When a sheet of MoSeTe is calculated with DFT-PBEsol (remark: doubtful), the EA is 4.06 eV.

When 4H-Ge is calculated with DFT-PBEsol (remark: doubtful: it includes the strain energy of another functional's geometry), the ΔE relative to P43212 is -106.1 meV per atom.

We ran DFT (LDA) on ordered InTe0.6S0.4 [I4/mmm, No. 139] and found that its electronic density of states near the Fermi level (within about 0.2 eV) is 0.401 states/eV per atom.

We ran DFT (r2SCAN) on beta-TaNO (-2.4% uniaxial deformation along [001]) and found that its theoretical VBM–CBM gap is 2.25 eV. In the lab, unstrained TaNO (P21/c) shows a band gap of 2.5 eV (approximate value).

We ran DFT-PBE on ZrTa3Nb4N8 [P3m1] and found that its electronic density of states near the Fermi level (within about 0.4 eV) is 0.238 states/eV per atom.

We ran DFT-PBE on Sr2MgReO6 [Fm-3m] and found that its electronic density of states near the Fermi level (within about 0.2 eV) is 0.374 states/eV per atom, its spin polarization near E_F is 75.20 %, its VRH shear modulus G is 75.04 GPa, its Young's modulus (Voigt–Reuss–Hill average) is 189.1 GPa, its elastic stiffness constant C11 is 225.2 GPa and its elastic stiffness constant C12 is 84.45 GPa.

When luzonite-type Ga0.75In0.25N is calculated with PET-OMAD-S (machine-learned potential), the VRH shear modulus G is 82.59 GPa, the Young's modulus (Voigt–Reuss–Hill average) is 212.4 GPa, the elastic stiffness constant C11 is 233.5 GPa, the elastic stiffness constant C12 is 131.3 GPa, the elastic stiffness constant C44 is 114.0 GPa and the Poisson's ratio ν_H in the Hill approximation is 0.286.

We ran Stillinger-Weber (force field) on ordered Cd0.5Hg0.5S0.75Te0.25 [P3m1, No. 156] and found that its frequency of the lowest Γ-point optical mode (negative values denote imaginary frequencies) is 39.52 cm-1.